compound; space group; system; functional; remark; result
orthorhombic CaNiIn₄ intermetallic; No. 63; (101) top surface, current along [10-1], single crystal with fully diffuse surfaces; r2SCAN + a Boltzmann size-effect model; "not checked against measurements; its bulk resistivity comes from a calculation that missed its lab check"; "square-wire resistivity at 295 K and 5 nm linewidth 44.0 μΩ cm; square-wire resistivity at 295 K and 10 nm linewidth 28.5 μΩ cm; square-wire resistivity at 295 K and 20 nm linewidth 20.7 μΩ cm"
hydroxylated monoclinic HfO2(-111), with 2.3 terminal OH and 2.3 bridging OH per nm²; -; "O atom (in GaHO; bonded to H and Ga, and to Hf of the surface) of the adsorbed product of the step O-H* + O-Ga(OH)2* → (O)2Ga(OH)* + H2O (earlier: GaMe3 binds at O-H and loses Me as CH4, then H2O replaces the grafted group's Me with OH, releasing CH4 (twice)), coverage 0.76 per nm²"; r2SCAN ΔSCF on r2SCAN+rVV10 geometries; "not checked against measurements; the product may have lower forms"; "oxygen 1s core-electron binding energy shift (ΔCEBE) from O bonded to 2 H in gaseous H₂O -2.55 eV; initial-state contribution to the oxygen 1s chemical shift from oxygen with 2 bonded hydrogen neighbours in H₂O vapour 0.70 eV; electronic relaxation part of the oxygen 1s XPS shift, referenced to O attached to 2 H in H₂O vapour -3.25 eV"
the aqueous cleavage of the Si-Si bond of Si(SiH3)3-SiH3 (a cluster model of silicon) by HF2⁻ with NH4⁺; -; 3 further explicit waters, etchant at 1 mol/L, its parts already together, direct path with no adduct; PBE0-D3(BJ)/SMD//B3LYP-D4; this method missed its lab check; "Gibbs free energy barrier at 25 °C (largest rise from the reactants or any preceding minimum) 145.7 kJ/mol; log10 of the Eyring rate constant per bond (s⁻¹) at 25 °C and 1 M preassociated etchant -12.7"
WOCl4 adsorbed on bare Rh(111); -; coverage 1.01 per nm², intact; r2SCAN+rVV10; "partly dissociated, with a bond stretched by over 18%; at best metastable, as a reacted form is lower in r2SCAN+rVV10"; "shortest bond from adsorbate W to surface Rh 2.45 Å; shortest bond from adsorbate Cl to surface Rh 2.39 Å; shortest bond from adsorbate O to surface Rh 2.13 Å; largest change in W–Cl bond distance upon adsorption 0.606 Å; largest change in W–O bond distance upon adsorption 0.064 Å"
gas-phase abstraction Cu(N,N'-diisopropylacetamidinate) + Cl → Cu(CH₃CH(CH₃)NC(CH₂)NCH(CH₃)CH₃) + HCl; -; iPr-amd: N,N'-diisopropylacetamidinate; ωB97X-D3(BJ); -; "molar activation entropy from infinitely separated reactants along the doublet reaction path at 1 bar and 298 K -107.6 J/(mol K); zero-point energy correction to the activation enthalpy from separated reactants (doublet pathway) -19.6 kJ/mol"
wurtzite AlN; P63mc; Ga on Al's site next to a vacancy of Al, charge -2, spin 1/2, about Cs symmetry, nucleus: Ga with 4 N at 1.91 to 1.95 Å, part of the defect, 1.92 Å from the atom with the most spin; HSE06; the isotropic part lacks core polarization; "A_iso(⁶⁹Ga) -92.1 MHz; b(⁶⁹Ga) (axial hf term, A∥ = a + 2b) 3.24 MHz"
ligand redistribution MoO(CH₃)₃Cl(g) + Al(CH₃)₃(g) → MoO(CH₃)₄(g) + Al(CH₃)₂Cl(g); -; -; transition-state theory with Eckart tunneling on PW6B95-D3(BJ)//ωB97X-D3(BJ); "not checked against measurements; a lower saddle may exist; overstated, as the saddle lies below the reactants"; "log10 of the high-pressure-limit rate constant (cm³ molecule⁻¹ s⁻¹) at 100 °C -12.1; log10 of the high-pressure-limit rate constant (cm³ molecule⁻¹ s⁻¹) at 200 °C -12.8; log10 of the high-pressure-limit rate constant (cm³ molecule⁻¹ s⁻¹) at 300 °C -13.2; log10 of the high-pressure-limit rate constant (cm³ molecule⁻¹ s⁻¹) at 400 °C -13.5"
hexagonal Ta₂AlC (tantalum aluminum carbide); No. 194; W diffusing interstitially; HSE06 on r2SCAN geometries; "not checked against measurements; a hybrid on so coarse a k-mesh is unreliable in a metal"; barrier to migration parallel to the (001) plane 1.31 eV
amorphous indium gallium zinc oxide with an atomic ratio of In:Ga:Zn = 5:1:3; -; "In atom (bonded to 5 O and 1 H; to 6 O without the defect; 1.89 Å from the defect) at an O vacancy with one H 2.5 Å away (charge -1; as H on metal; the missing O was bonded to 2 In, 1 Ga and 1 Zn; the metals nearest to the vacant site are In at 1.8 Å, In at 1.9 Å, In at 2.7 Å, In at 3.3 Å and Ga at 3.6 Å)"; r2SCAN; "such values missed their lab check, which had only other elements; a learned potential made the glass; it may ionize in a larger cell; metals trap two of the electrons, and in HSE06 such forms are almost never as stable as charge +1"; "C_Q(¹¹⁵In) 185 MHz; η_Q 0.65"
a-In-Zn-O (cation ratio In:Zn = 1:1); -; 36 Zn atoms, defect-free, quenched sample 7; r2SCAN; "such values missed their lab check; a learned potential made the glass"; "mean absolute ⁶⁷Zn quadrupolar coupling constant C_Q over all sites 20.7 MHz; mean absolute ⁶⁷Zn C_Q of the 35 ZnO4 sites 20.4 MHz"
amorphous Si₃N₄ with F and NH surface densities of 4.3 and 4.3 nm⁻², respectively; -; "etch step ClF3(g) → ClF2 (on a further N) + F (on the site's own Si), with none of the surface's bonds parted (the first reaction of ClF3 near the Si-N back bond of (*N)SiF3; once the site has reacted with 2 HF), at a site with one Si that starts bonded to F at 1.57, F at 1.58, F at 1.58 and N at 1.67 Å, 1.16 nm² cell"; RPBE//r2SCAN+rVV10; "not checked against measurements; its edge-sharing tetrahedra may be unusually reactive; one patch of a glass that a learned potential made; one site of one small amorphous model; the product is barely a minimum; the surface is metastable, as it has a lower form"; reaction energy ΔE_r (product relative to isolated reactants) -0.26 eV
adsorbate-free rutile-type TiO₂(110); -; ordered monolayer of the thiol C12H23F3S (R-SH → RS* + H*, R = 12,12,12-trifluorododecyl, H* on a surface anion), 3.49 molecules per nm², 2 per cell; optB88-vdW on rev-vdW-DF2 geometries; "this kind of calculation missed its lab check; sensitive to the slab's thickness; such changes were mostly too negative"; ΔΦ (vacuum level shift, no band bending) 0.51 eV
gas-phase dissociation HfBr(NMe2)2⁺ → HfBr(NMe2) + NMe2⁺ (rearranged); -; -; ωB97M-V//ωB97X-D3(BJ); "not checked against measurements; the spin-orbit correction may lower a closed shell slightly too much"; dissociation energy at 0 K 3.62 eV
Ga DB backed by three N atoms near the interface of SiO₂ with the polar faces of GaN; -; 0.7 Å into the GaN from interface 1, the Ga face, (0001), of GaN against SiO2, total charge 0, reaction: Ga-Cl + H2O → Ga-OH + HCl; HISS; "one path at one site in one model; not checked against measurements"; "IS energy vs. isolated neutral passivated site + H₂O(g) -1.05 eV; ΔE_TS relative to a lone neutral passivated DB and H₂O gas 0.97 eV; energy of the final state with respect to the neutral passivated site alone and a free H₂O molecule 0.64 eV"
a-Ga-Zn-O (cation ratio Ga:Zn = 1:5); -; O atom (bonded to 4 Zn at 1.85 to 2.07 Å), defect-free, quenched sample 6; HSE06 on r2SCAN geometries; "such values missed their lab check; a learned potential made the glass"; C_Q (e²qQ/h) of ¹⁷O 2.46 MHz
amorphous indium gallium zinc oxide with an atomic ratio of In:Ga:Zn = 1:4:1; -; "O atom (neighbours Ga at 1.87 Å (which has 4 O), In at 2.11 Å (5 O), In at 2.22 Å (5 O); 2.62 Å from the defect) at an O vacancy holding one H (charge +1; as H on metal; the missing O was bonded to 1 In and 2 Ga; nearest metals Ga at 1.8 Å, Ga at 1.9 Å, In at 2.4 Å, Ga at 3.2 Å and Ga at 3.5 Å)"; r2SCAN; "such values missed their lab check; a learned potential made the glass; the sign means little, as η is near 1"; "C_Q (e²qQ/h) of ¹⁷O 5.52 MHz; η_Q 0.92"